Computed values

Ta₀.₅Ti₀.₃Pb₀.₂Ox glass by r2SCAN (remark: a learned potential made the glass) -> total dielectric constant (electronic + ionic) 25.7
Hf₀.₅₇Ti₀.₂₃La₀.₂Ox glass by r2SCAN+rVV10 (remark: a learned potential made the glass) -> mass density 7.608 g/cm³, elastic modulus 126 GPa, average coordination number of the cations 6.41, mean bond distance 2.170 Å, formation energy E_f -3.67 eV atom⁻¹
C₀.₆₆B₀.₃₄ glass (2.777 g/cc) by r2SCAN+rVV10 (remark: a learned potential made the glass) -> elastic modulus 464 GPa, mean coordination number ⟨r⟩ 3.99, mean bond distance 1.589 Å, formation energy E_f 0.474 eV atom⁻¹, P 8.8 GPa
amorphous Ge25Ga20As6Se49 by r2SCAN (remark: a learned potential made the glass) -> total dielectric constant (electronic + ionic) 15.8
glassy W₀.₅Si₀.₃₇Mo₀.₁₃ by r2SCAN (remark: a learned potential made the glass) -> mass density 12.74 g/cm³, mean coordination number ⟨r⟩ 12.1, mean bond distance 2.773 Å, formation energy E_f 0.0785 eV atom⁻¹
S₀.₄₅Ge₀.₄Te₀.₁Se₀.₀₅ glass by r2SCAN+rVV10 (remark: a learned potential made the glass) -> mass density 3.683 g/cm³, elastic modulus 23.5 GPa, mean coordination number ⟨r⟩ 2.75, mean bond distance 2.349 Å, formation energy E_f -0.187 eV atom⁻¹
Te₀.₄₅₉S₀.₃₆₁Ge₀.₁₈ glass by HSE06 (remark: a learned potential made the glass) -> calculated bandgap without tail states 1.73 eV
amorphous Hf64Si30Ti6 oxide by r2SCAN with HSE06's shift (remark: a learned potential made the glass) -> calculated Tauc gap 4.52 eV, refractive index at a wavelength of 633 nm 1.902
Te₀.₄₂Ge₀.₂₉Si₀.₂₁Ga₀.₀₈ glass by r2SCAN (remark: a learned potential made the glass) -> total dielectric constant (electronic + ionic) 17.8
glassy Ti₀.₄₂Zr₀.₃₂Pt₀.₂₆ by r2SCAN (remark: a learned potential made the glass) -> mass density 8.942 g/cm³, mean coordination number ⟨r⟩ 12.4, mean bond distance 2.981 Å, formation energy E_f -0.516 eV atom⁻¹
Zn₀.₅Ge₀.₂₆Si₀.₂₄Ox glass by r2SCAN (remark: a learned potential made the glass) -> total dielectric constant (electronic + ionic) 9.37
Ti₀.₇₃Bi₀.₂₇Ox glass by r2SCAN with HSE06's shift (remark: a learned potential made the glass) -> calculated Tauc gap 3.71 eV, refractive index at a wavelength of 633 nm 2.436
Sn₀.₅Si₀.₃W₀.₂Ox glass by r2SCAN (remark: a learned potential made the glass) -> total dielectric constant (electronic + ionic) 9.30
Se₀.₅₂Sb₀.₄Te₀.₀₈ glass by r2SCAN (remark: a learned potential made the glass) -> total dielectric constant (electronic + ionic) 29.4
glassy Fe₀.₇₆B₀.₁₆Ta₀.₀₈ by r2SCAN (remark: a learned potential made the glass) -> mass density 8.611 g/cm³, mean coordination number ⟨r⟩ 12.3, mean bond distance 2.533 Å, formation energy E_f 0.0549 eV atom⁻¹
Zn₀.₆₄W₀.₂Si₀.₁₆Ox glass by r2SCAN with HSE06's shift (remark: a learned potential made the glass) -> refractive index at a wavelength of 633 nm 1.883
Hf₀.₈₃Al₀.₁₇Ox glass by r2SCAN with HSE06's shift (remark: a learned potential made the glass) -> calculated Tauc gap 5.51 eV, refractive index at a wavelength of 633 nm 2.049
Ta₀.₅Ti₀.₄Bi₀.₁Ox glass by r2SCAN (remark: a learned potential made the glass) -> total dielectric constant (electronic + ionic) 23.1
Nb₀.₅La₀.₃₅Hf₀.₁₅Ox glass by r2SCAN (remark: a learned potential made the glass) -> total dielectric constant (electronic + ionic) 24.4
amorphous B50Si50 oxynitride with 5% N by r2SCAN with HSE06's shift (remark: a learned potential made the glass) -> calculated Tauc gap 6.75 eV, refractive index at a wavelength of 633 nm 1.471
glassy Fe₀.₇₁B₀.₁₃Si₀.₁₁P₀.₀₅ by r2SCAN (remark: a learned potential made the glass) -> mass density 6.908 g/cm³, mean coordination number ⟨r⟩ 12.1, mean bond distance 2.506 Å, formation energy E_f -0.0718 eV atom⁻¹
Zn₀.₅Si₀.₂₅W₀.₂Ge₀.₀₅Ox glass by r2SCAN with HSE06's shift (remark: a learned potential made the glass) -> calculated Tauc gap 4.27 eV, refractive index at a wavelength of 633 nm 1.812
Zr₀.₅₉Nb₀.₂₃Ta₀.₁₈Ox glass by r2SCAN+rVV10 (remark: a learned potential made the glass) -> mass density 5.693 g/cm³, elastic modulus 116 GPa, average coordination number of the cations 6.17, mean bond distance 2.072 Å, formation energy E_f -3.34 eV atom⁻¹
silicon boron magnesium oxynitride glass (Si₀.₅₄B₀.₃₅Mg₀.₁₁O₀.₆₈₆N₀.₆₈₆) by r2SCAN with HSE06's shift (remark: a learned potential made the glass) -> calculated Tauc gap 5.01 eV, refractive index at a wavelength of 633 nm 1.734